According to r2SCAN+SOC, the (101) surface of tetragonal Ta<sub>3</sub>Al<sub>2</sub> intermetallic (space group #127) (slab thickness = 10.8 Å) has a work function of 3.89 eV.
At the DFT (PBEsol) level, Ge substituting for Ga (8-fold site) in Zr5Ga4 (space group P63/mcm) (1 in 16) shows a density of states within about 0.4 eV of the Fermi level of 0.875 states/eV per atom.
According to hybrid DFT (HSE06), orthorhombic TaNb<sub>3</sub>Ir<sub>5</sub> intermetallic (space group #44) has a theoretical band gap of 0.00 eV.
At the hybrid DFT (HSE06) level, the (001) surface of orthorhombic BaSn<sub>2</sub>O<sub>3</sub> (barium tin oxide) (space group #74) (slab thickness = 10.3 Å) shows an electron affinity of 2.94 eV.
According to hybrid DFT (HSE06), the (010) surface of Pb5STe4 (space group C2/m) (6.7 Å film) has a theoretical band gap of 0.40 eV.
According to hybrid DFT (HSE06), the (010) surface of ZnBi2O4 (space group C2/m) (6.8 Å film) has a theoretical smallest direct gap of 3.531 eV.
According to optB86b-vdW, an indium dopant on a zinc site (site 2 of 2) in orthorhombic MgZnO<sub>2</sub> (magnesium zinc oxide) (space group #21) (substitution level 1/12) (remark: doubtful: it includes the strain energy of another functional's geometry) has a substitution energy of 1.13 eV.
According to DFT (r2SCAN), a neutral tin-on-strontium antisite in tetragonal Sr<sub>3</sub>Ir<sub>4</sub>Sn<sub>4</sub> intermetallic (space group #121) (33-atom supercell, elemental reference states) has a formation energy of 2.71 eV.
At the AM05 level, a neutral gallium-on-indium antisite (site 3 of 3) in orthorhombic In<sub>3</sub>Ga<sub>5</sub>Sb<sub>8</sub> (indium gallium antimonide) (space group #25) (32-atom supercell) shows a theoretical gap between filled and empty levels of 0.025 eV.
At the SG4 level, an antimony dopant on a silicon site (site 1 of 2) in orthorhombic SrCaAuSi<sub>3</sub> (strontium calcium gold silicide) (space group #69) (substitution level 1/12) shows a density of states within about 0.4 eV of the Fermi level of 0.263 states/eV per atom.
According to HSEsol, the (100) surface of Hf2Rh2In (space group P4/mbm) (11.3 Å film) has a theoretical band gap of 0.00 eV.
According to DFT (PBEsol), CaPd4P2 (space group P42/mnm) has a volume of 15.7 Å³ per atom.